DFT results

* amorphous SiO2 film with Ru(0001) top and bottom electrodes and 1.1 × 10¹⁴ cm⁻² of extra oxygen, added Nb atom (bonded to 4 O at 1.80 to 1.98 Å; 2.5 Å into the amorphous SiO2 from the electrode's outer plane) at Nb on Si's site (2.5 Å into the amorphous SiO2 from the electrode's outer plane) in a stack: LAK ΔSCF on r2SCAN geometries (remark: atoms' shifts narrowly missed their lab check; one small model of the interface; a final state screened by an electron from the metal, up to 1 eV under the poorly screened one; the oxide's binding energies are probably too high) difference of the Nb 3d binding energy from that of gaseous NbF5 (the solid's counted from the Fermi level, and the gas's from the vacuum level) -11.78 eV